Crystal  Case  Method  D(E) averaged from about 0.2 eV below to about 0.2 eV above EF [states/eV per atom]
LaPtPdIn  (10-10)-oriented film, about 8 Å thick, with Y for the outermost La  r²SCAN  0.553